Compound  System  Method  Remark  ¹⁷O quadrupole coupling constant (C_Q) [MHz]
low-density non-crystalline InGaZnO4 (mass density 5.53 g/cm³)  O atom (bonded to 4 In at 2.08 to 2.34 Å), sample 1, generated by quenching, no defect introduced  r2SCAN with semicore states  such values missed their lab check; a learned potential made the glass  2.39